Calculated properties

Compound & Space group & System & Method & Remark & Formation energy [eV/atom] \\
\hline
ordered Hf$_{0.5}$Ti$_{0.5}$WO$_{4}$ & Cmm2 & - & GGA-PBE & - & -2.49 \\
Sr$_{2}$ScBiO$_{6}$ & P4/mmm & - & WC & doubtful: it includes the strain energy of another functional's geometry & -2.52 \\
CdI2 & - & sheet & DFT-LDA & - & -0.89 \\
Pt$_{2}$NCl & P$\bar{4}$m2 & - & optB88-vdW & - & 0.22 \\
ordered Hf$_{0.25}$Ti$_{0.75}$Si$_{2}$ & Pmm2 & - & GGA-PBEsol & - & -0.66 \\
NbAs$_{2}$O$_{6}$ & Pbca & - & SevenNet-l3i5 (machine-learned potential) & - & -1.57 \\
ordered PbZr$_{0.5}$Ti$_{0.5}$O$_{3}$ & I4mm & - & PW91 & doubtful: it includes the strain energy of another functional's geometry & -2.48 \\
ScMn$_{6}$Sn$_{6}$ & P6/mmm & FM & GGA-PBE & doubtful: it includes the strain energy of another functional's geometry & -0.04 \\